First-principles data

Ba₁₂Sr₄Ca₇BeMo₈O₄₈(1 0 1) surface (space group Cm) by r2SCAN (remark: may be polar) -> surface energy 1.04 J/m2
Mg₅Ta₄O₁₅(0001) surface (space group P3) by r2SCAN -> surface energy 0.83 J/m2
BaGd₇Sc₈O₁₅F(1 3 0) surface (space group Cm) by r2SCAN (remark: may be polar) -> surface energy 0.87 J/m2
Bi2Ge3Te6 (space group R3m), (0001) surface by optB86b-vdW -> surface energy 0.21 J/m2
Sc₂TaS₆(1 3 2) surface (space group P-31m) by r²SCAN+D4 (remark: perhaps lowered by a distortion) -> surface energy 0.31 J/m2
ZnBe₃Te₄(1 0 0) surface (space group Pmn2₁) by r2SCAN -> surface energy 0.35 J/m2
Na22Sb7S31 (space group P2), (100) surface by r2SCAN -> surface energy 0.22 J/m2
NiGa₂(1 1 0) surface (space group Fm-3m), spin-restricted by r2SCAN -> surface energy 1.33 J/m2
NiGe₂O₆(1 0 1) surface (space group Pnma), spin-restricted by r2SCAN -> surface energy 1.42 J/m2
AgAuSe (space group P21/m), (10-1) surface by r2SCAN -> surface energy 0.21 J/m2
Tm₃Al₅O₁₂(1 2 -1) surface (space group Pm) by r2SCAN -> surface energy 1.53 J/m2
LaYCu₄(1 0 0) surface (space group C2/m) by r2SCAN (remark: perhaps lowered by a distortion) -> surface energy 1.06 J/m2
Mg₅PtV₁₂O₃₆(1 -1 1) surface (space group P-1) by r2SCAN -> surface energy 0.83 J/m2
Ag2W2O7 (space group Fd-3m), (331) surface by r2SCAN -> surface energy 0.93 J/m2
In4SbAs3 (space group Cmcm), (111) surface by r²SCAN+rVV10 -> surface energy 0.56 J/m2
Cu₂Ti₃O₈(1 1 1) surface (space group C2/m) by r²SCAN+U+rVV10 -> surface energy 0.95 J/m2